* hexagonal KScO2 (P63/mmc): r²SCAN with spin-orbit coupling, ΔSCF scaled to measurement position of the A absorption band of Bi³⁺ 3.40 eV
* LaTaO4 (Cmc21): r²SCAN with spin-orbit coupling, ΔSCF scaled to measurement position of the A absorption band of Bi³⁺ 4.11 eV